HSE predicts that the Mg_Zr-V_O associate in monoclinic zirconia (charge +1, spin 1/2, on the O site with 3 Zr at a mean 2.09 Å, about C1 symmetry, nucleus: Zr with 7 O at 2.03 to 2.27 Å, 2.21 Å from the atom with the most spin) (remark: this charge is never the stable one) has a ⁹¹Zr nuclear quadrupole coupling constant (NQCC) of 22.0 MHz, a quadrupole asymmetry parameter of 0.88, a net spin within the atom's Voronoi cell of -0.010 electrons, a s-projected spin magnetization within the atom's PAW sphere of -0.002 electrons, a p-orbital spin population in the atom's PAW sphere of -0.001 electrons and a d contribution to the site's PAW-sphere spin magnetisation of -0.008 electrons. r2SCAN on HSE06 geometries gives Al on Hf's site next to Si on Hf's site in HfZrO4 in Pc (polar orthorhombic phase, Hf and Zr in alternate (001) planes, charge 0, spin 1/2, about C1 symmetry, nucleus: Zr with 7 O at 2.02 to 2.37 Å, 2.15 Å from the atom with the most spin) (remark: a lower, rearranged state exists) a ⁹¹Zr nuclear quadrupole coupling constant (NQCC) of 33.8 MHz and a net spin within the atom's Voronoi cell of -0.009 electrons. HSE gives S on N's site next to Zr on Al's site in wurtzite AlN in P63mc (charge -1, spin 1/2, about C1 symmetry, nucleus: Zr with 4 N at 2.13 to 2.50 Å and 1 S at 2.42 Å, part of the defect and with the most spin) (remark: not checked against measurements; the ground state is unsure) a ⁹¹Zr nuclear quadrupole coupling constant (NQCC) of 5.60 MHz and a quadrupole asymmetry parameter of 0.56. PBEsol on HSE06 geometries gives La on Zr's site next to interstitial H in ZrSiO4 in I41/amd (charge +1, spin 1/2, about C1 symmetry, nucleus: Zr with 8 O at 2.06 to 2.30 Å, 2.22 Å from the atom with the most spin) (remark: this charge is never the stable one) a ⁹¹Zr nuclear quadrupole coupling constant (NQCC) of -21.6 MHz and a net spin within the atom's Voronoi cell of -0.008 electrons.